- Be2Ge2P3Sb (space group C2): r²SCAN isotropic aggregate VS 3.878 km/s, elastic Debye temperature θD 475.6 K